First-principles data

crystal & system & theory & remark & result \\
\hline
F-terminated Si(100)-(2×1) (one F per dimer atom) & one impact of a neutral 5 eV Cl atom, incident along the normal, on a line that passes 1.31 Å from Si 2.5 Å below the top and 0.63 Å from Si 3.9 Å below the top, slab at 0 K & RPBE on r²SCAN geometries & not checked against measurements; one trajectory, not a mean & lasting energy change (of the relaxed slab holding the Cl and whatever left it, at rest, over the untouched slab and the free projectile) -1.59 eV \\
surface-fluorinated monoclinic HfO$_2$($\bar{1}$11) (F areal density 18.3 nm⁻²) & one impact of a neutral 25 eV Ar atom, incident along the normal, aimed at a point 0.1 Å from the highest atom, which is F, on a line that passes 0.08 Å from F 1.8 Å above the top and 0.69 Å from Hf at the top, slab at 0 K & r²SCAN+rVV10 on r²SCAN geometries & not checked against measurements; one trajectory, not a mean & permanent energy change of the relaxed substrate and any sputtered or scattered species at rest, referenced to the unbombarded substrate and free projectile 1.27 eV \\